compound	space group	system	method	remark	result
GeSc2Te4	#82	-	r2SCAN	-	hole mass (harmonic mean over directions) 0.677 m_e
Mg3Bi2S2Cl8	C2/m	-	r2SCAN+D3(BJ)	doubtful	hole mass (harmonic mean over directions) 2.506 m_e
C12H12N2Te2	#2	pressure: 4 GPa	LDA	-	hole mass (harmonic mean over directions) 0.753 m_e
C13H9BrN2O2Se	#14	-	optPBE-vdW	doubtful	hole mass (harmonic mean over directions) 6.001 m_e
C7H3F2N	#11	-	HSE06+D3	doubtful	hole mass (harmonic mean over directions) 3.207 m_e
CsGeS5Ta	#2	pressure: 2 GPa	PBEsol	-	hole mass (harmonic mean over directions) 0.556 m_e
As3ScSe4Te2	#8	-	r2SCAN+D3(BJ)	-	hole mass (harmonic mean over directions) 0.347 m_e
Pb2ScBiO6	Fm-3m	on the lattice of Pb2ScNbO6	TASK	doubtful	hole mass (harmonic mean over directions) 0.949 m_e
β-OPb	#57	pressure: 2 GPa	rev-vdW-DF2	-	hole mass (harmonic mean over directions) 1.809 m_e
Rb3K2CuAsP	R-3m	R-3m order with 100% unlike pairs	PBEsol	doubtful	hole mass (harmonic mean over directions) 1.391 m_e
BaGaInO4	#74	-	r2SCAN	doubtful	hole mass (harmonic mean over directions) 2.594 m_e
RbMgAuTe2	I-4m2	-	TM	doubtful	hole mass (harmonic mean over directions) 0.789 m_e
As2Ca3La3PS3	#8	-	PBEsol	-	hole mass (harmonic mean over directions) 0.573 m_e
RbIBr2	R-3m	-1.2% uniaxial strain along [0001]	PBEsol	-	hole mass (harmonic mean over directions) 1.846 m_e; energy relative to the unstrained cell 0.191 meV/atom; uniaxial stress, positive in tension -0.096 GPa
CsF6LiZr	#163	-	r2SCAN	-	hole mass (harmonic mean over directions) 2.070 m_e; energy relative to the P312 order -0.213 meV/atom
Ga2O6ScY	#147	-	mBEEF	-	hole mass (harmonic mean over directions) 1.807 m_e
ordered Mg0.25Cd0.5Zn0.25Te	#160	biaxially strained by -0.75% in the (0001) plane	PBEsol	-	hole mass (harmonic mean over directions) 0.225 m_e; energy relative to the unstrained cell 0.954 meV/atom; mean in-plane stress, positive in tension -0.558 GPa
BaO6PbTe	#149	-	TASK	doubtful	hole mass (harmonic mean over directions) 6.046 m_e
Br2I2PbRb2	#139	-	LAK	-	hole mass (harmonic mean over directions) 0.481 m_e
CuAu-ordered In0.5Ga0.5P	#115	biaxially strained by +1.2% in the (001) plane	LDA	-	hole mass (harmonic mean over directions) 0.138 m_e
γ-O2Te	#19	-	optB88-vdW	-	hole mass (harmonic mean over directions) 4.085 m_e
ordered HfSnS2.5Se1.5	#156	-	rev-vdW-DF2	-	hole mass (harmonic mean over directions) 0.317 m_e
CsZnP	P-6m2	-1.6% uniaxial strain along [1-100]	r2SCAN	doubtful	hole mass (harmonic mean over directions) 0.277 m_e
AsGa4In3P6	#160	+3% biaxial (0001) strain at constant perpendicular cell length	PBEsol	-	hole mass (harmonic mean over directions) 0.304 m_e; energy relative to the unstrained cell 20.35 meV/atom; mean in-plane stress, positive in tension 4.576 GPa
O2PbS2SrZn2	#156	-	vdW-DF-cx	-	hole mass (harmonic mean over directions) 1.357 m_e
C16H24Br4CuN2	#5	-	rVV10	doubtful	hole mass (harmonic mean over directions) 4.948 m_e
C18H12N4	#2	biaxially strained by +3% in the (001) plane	rVV10	doubtful	hole mass (harmonic mean over directions) 0.898 m_e
C8H6Se2	P21/c	on the lattice of C8H6S2	rVV10	-	hole mass (harmonic mean over directions) 2.499 m_e
ordered Mg0.5Zn0.5Se	#156	-	r2SCAN	-	hole mass (harmonic mean over directions) 0.469 m_e
ordered Cd0.375Zn0.625S0.5Se0.5	#156	-	PBEsol	-	hole mass (harmonic mean over directions) 0.336 m_e
C3H9In	#86	-	rVV10	doubtful	hole mass (harmonic mean over directions) 5.274 m_e
CdMg2MnSeTe3	#6	-	PBEsol	not the ground state	hole mass (harmonic mean over directions) 0.399 m_e; largest spin moment on one atom 4.116 μB